Simulation summary

r²SCAN+rVV10 run on V7Rh (I4/mmm), Mo substituting for V (next to 1 Rh and 13 V), 1 in 28 finished: electronic density of states near the Fermi level (within about 0.4 eV) = 0.907 states/eV per atom
BEEF-vdW run on NaCa₃Ta₄N₈ (R3̄m) finished: electronic density of states near the Fermi level (within about 0.4 eV) = 0.303 states/eV per atom
r²SCAN+D3(BJ) run on Zr4InGe (P4/mcc) finished: electronic density of states near the Fermi level (within about 0.4 eV) = 0.771 states/eV per atom
hybrid DFT (HSE06) run on HfTi₅C₂N₄ (Pmm2), manganese replacing titanium (MnTi) (site 5 of 5), 1 out of 20 finished: electronic density of states near the Fermi level (within about 0.4 eV) = 0.252 states/eV per atom, electron spin polarization in an energy window around EF = -5.10 %, M_tot per cell = 4.111 Bohr magnetons, largest on-site spin moment = 4.179 Bohr magnetons
hybrid DFT (HSE06) run on Zr₆GaBi₂ (P6̄2m), neutral zirconium vacancy (VZr) (12-fold site), 27 atoms/cell finished: electronic density of states near the Fermi level (within about 0.4 eV) = 0.523 states/eV per atom
DFT-PBEsol run on UWC₂ (Pnma) finished: electronic density of states near the Fermi level (within about 0.4 eV) = 0.929 states/eV per atom
TASK run on Nb₂CSe₂ (P3̄m1) finished: electronic density of states near the Fermi level (within about 0.4 eV) = 0.239 states/eV per atom
DFT (r2SCAN) run on CaNi₄Sn₂ (I4/mcm), bismuth replacing tin (BiSn), 1 out of 8 finished: electronic density of states near the Fermi level (within about 0.4 eV) = 0.633 states/eV per atom